Simulation summary

amorphous SiO2 with 4.1 OH/nm², ZrCl4 adsorbed on a full inhibitor layer of (dimethylamino)trimethylsilane (bound by SiMe3(NMe2) + H* → SiC3H9* + C2H7N; 2.8 per nm²), less one molecule per cell,, 1.45 nm² cell
functional: HSE06-D3(BJ)//r2SCAN+rVV10
remark: not checked against measurements; one patch of a glass that a learned potential made; the slab has a lower form
adsorption energy of the intact molecule, negative when bound: -0.98 eV

amorphous TiO2 with 4.1 OH per nm², dimethylbis(methylcyclopentadienyl)hafnium adsorbed, 1.46 nm² cell
functional: HSE06-D3(BJ)//r2SCAN+rVV10
remark: not checked against measurements; one patch of a glass that a learned potential made
adsorption energy of the intact molecule, negative when bound: -1.52 eV

bare Cu(111), HfI4 adsorbed on a full inhibitor layer of ethanol (bound by EtOH → C2H5O* + ½ H2; 4.7 per nm²), 1.48 nm² cell
functional: rev-vdW-DF2//r2SCAN+rVV10
remark: not checked against measurements
adsorption energy of the intact molecule, negative when bound: -0.42 eV

amorphous Si3N4 with surface densities of 4.3 NH2 and 4.3 NH per nm², tetraisopropoxohafnium adsorbed on a full inhibitor layer of acetylacetone (enol) (bound by Hacac + NH2* → C5H7O2* + NH3; 3.4 per nm²), less one molecule per cell,, 1.16 nm² cell
functional: r2SCAN+rVV10
remark: not checked against measurements; crowded by its periodic images; one patch of a glass that a learned potential made; the slab has a lower form
adsorption energy of the intact molecule, negative when bound: -1.33 eV

pristine (100) surface of TiN, hexamethyldisilazane adsorbed, 1.16 nm² cell
functional: r2SCAN+rVV10
remark: not checked against measurements
adsorption energy of the intact molecule, negative when bound: -1.00 eV

clean (0001) surface of ruthenium, (cyclopentadienyl)tris(dimethylamido)hafnium adsorbed on a full inhibitor layer of diethyl sulfide (bound by Et2S → C2H5S* + C2H5*; 2.5 per nm²), less one molecule per cell,, 1.57 nm² cell
functional: r2SCAN+rVV10
remark: not checked against measurements
adsorption energy of the intact molecule, negative when bound: -1.78 eV

amorphous HfO2 with 6.7 OH/nm², tetrakis(tert-butoxo)hafnium adsorbed on a full inhibitor layer of aniline (bound by aniline + OH* → C6H6N* + H2O; 4.2 per nm²), 1.19 nm² cell
functional: ωB97M-V//r2SCAN+rVV10
remark: not checked against measurements; crowded by its periodic images; one patch of a glass that a learned potential made
adsorption energy of the intact molecule, negative when bound: -1.20 eV

amorphous Al2O3 with 7.2 OH/nm², methanesulfonic acid adsorbed, 1.11 nm² cell
functional: HSE06-D3(BJ)//r2SCAN+rVV10
remark: not checked against measurements; one patch of a glass that a learned potential made; the slab has a lower form
adsorption energy of the intact molecule, negative when bound: -1.45 eV

clean (111) surface of iridium, aniline adsorbed, 1.02 nm² cell
functional: RPBE//r2SCAN+rVV10
remark: not checked against measurements
adsorption energy of the intact molecule, negative when bound: -0.28 eV

clean (0001) surface of cobalt, bis(cyclopentadienyl)dihydridomolybdenum adsorbed, 0.84 nm² cell
functional: optB88-vdW//r2SCAN+rVV10
remark: not checked against measurements; crowded by its periodic images; the adsorbed molecule has a nearly broken bond
adsorption energy of the intact molecule, negative when bound: -2.01 eV

clean (110) surface of tungsten, Mo(CO)6 adsorbed on a full inhibitor layer of trimethylamine (bound by NMe3 → C3H8N* + ½ H2; 3.4 per nm²), less one molecule per cell,, 1.48 nm² cell
functional: r2SCAN+rVV10
remark: not checked against measurements
adsorption energy of the intact molecule, negative when bound: -0.65 eV

H/Si(110) (1 H on each first-layer Si), AsH3 adsorbed, 1.25 nm² cell
functional: optB88-vdW//r2SCAN+rVV10
remark: not checked against measurements
adsorption energy of the intact molecule, negative when bound: -0.21 eV

clean Ge(100)-p(2×2) with buckled dimers, SiHCl3 adsorbed, 1.28 nm² cell
functional: HSE06-D3(BJ)//r2SCAN+rVV10
remark: not checked against measurements
adsorption energy of the intact molecule, negative when bound: -0.68 eV

clean (110) surface of molybdenum, bis(tert-butylimido)bis(dimethylamido)molybdenum adsorbed on a full inhibitor layer of bis(dimethylamino)dimethylsilane (bound by SiMe2(NMe2)2 → SiC6H17N2* + ½ H2; 2.0 per nm²), 1.54 nm² cell
functional: r2SCAN+rVV10
remark: not checked against measurements
adsorption energy of the intact molecule, negative when bound: -0.77 eV

bare C54-TiSi2(001), tricarbonyl(trimethylenemethane)ruthenium adsorbed on a full inhibitor layer of bis(dimethylamino)dimethylsilane (bound by SiMe2(NMe2)2 → SiC4H12N* + C2H6N*; 1.3 per nm²), 1.57 nm² cell
functional: optB88-vdW//r2SCAN+rVV10
remark: not checked against measurements; includes a rearrangement of the surface; the slab has a lower form
adsorption energy of the intact molecule, negative when bound: -1.12 eV

AlN(0001), with NH2 on three in four of the top Al atoms and NH3 on the rest, tricarbonyl(2,3-dimethylbutadiene)ruthenium adsorbed, 1.00 nm² cell
functional: r2SCAN+rVV10
remark: not checked against measurements; the polar slab has an unscreened field
adsorption energy of the intact molecule, negative when bound: -0.68 eV